| formula | space group | system | lab value | functional | remark | result |
|---|---|---|---|---|---|---|
| Pd2Rh2Cu | Cmcm, no. 63 | - | - | r2SCAN | - | ρ 11.62 g/cm^3; avg. NN distance rNN 2.640 angstrom; lattice parameter along the a axis 3.835 angstrom; b-axis length 18.64 angstrom; unit-cell edge length c 3.854 angstrom; ⟨d⟩ from the Rh site to its 12 NNs 2.702 angstrom |
| Pd6Si | P4/mmm, no. 123 | external pressure of 6 GPa | - | r2SCAN | - | calculated band gap 0.00 eV |
| NbAl4 | I4/m, no. 87 | - | - | PET-MAD-S 1.6 (machine-learned potential) | doubtful: the cell is unstable against strain in DFT | B0 101 GPa |
| Y4Ir3Au | P4/mmm, no. 123 | external pressure of 3 GPa | - | r2SCAN-L | doubtful | density of states N(E) averaged over approximately EF ± 0.2 eV 0.442 states/eV per atom |
| SiC | P3m1, no. 156 | - | SiC (6H, P63mc): band gap = 3.02 eV (indirect) | HSE06 | - | calculated band gap 2.66 eV |
| SO2 | Aea2 | - | - | r2SCAN+D3(BJ) | - | me* 2.41 m0 |
| Ca2Ir3As4 | P4mm, no. 99 | +1.5% [001] uniaxial strain | - | r2SCAN | - | lattice parameter along the a axis 4.138 angstrom; unit-cell edge length c 10.10 angstrom; ρ 9.184 g/cm^3; avg. NN distance rNN 2.597 angstrom; shortest As–neighbor distance in the first coordination shell 2.391 angstrom; maximum first-shell As–neighbour separation r_max 2.530 angstrom |
| Cu6MoO8 | Pm-3, no. 200 | -2.4% [110] uniaxial strain | - | PBEsol | - | volume 10.7 Å³/atom |
| Sc2Zn5In | Amm2, no. 38 | - | - | WC | - | density of states N(E) averaged over approximately EF ± 0.2 eV 0.473 states/eV per atom |
| CsBiS2 | R3m, no. 160 | - | - | r2SCAN | - | B0 40 GPa |
| IrCoNi2Al4 | Cm, no. 8 | - | - | PET-OMat-S (machine-learned potential) | - | B0 174 GPa |
| TaTi3V6W2 | R-3m, no. 166 | R-3m ordering, 12% unlike pairs | - | HSE06 | doubtful: it includes the strain energy of another functional's geometry | formation enthalpy 0.00 eV per atom |